With r2SCAN+rVV10, we obtain for the exposed (010) plane of Hf$_{0.5}$Zr$_{0.5}$O$_{2}$ in the polar orthorhombic Pca21 structure (polar axis c, bare, lowest termination found) (remark: not checked against measurements) a surface energy of 2.04 J/m².
With r2SCAN+rVV10, we obtain for the (100) surface of tetragonal (P42/nmc) HfO2 (indexed on the primitive cell, bare, lowest termination found) (remark: not checked against measurements) a surface energy of 1.73 J/m².
With r2SCAN+rVV10, we obtain for the (100) surface of tetragonal (P42/nmc) ZrO2 (indexed on the primitive cell, with water at a chemical potential of -1.5 eV from a free molecule's energy at 0 K, lowest termination found) (remark: this method missed its lab check) a surface energy of 1.58 J/m².